(111) perovskite-type Rh₃CeB surface, terminated by B over CeRh₃ by r²SCAN → work function 4.15 eV
(001) CuAg₂AsSe₄ surface in #82, terminated by a half-occupied layer of Se over AgAs by r2SCAN+rVV10 → work function 5.82 eV
(103) Fe₂DyGe₂ surface in #139, terminated by Fe over Ge by r²SCAN → work function 4.08 eV
(111) Al₁₆Ir₇Ti₆ surface in #225, terminated by 3 Al over Al by r²SCAN → work function 4.49 eV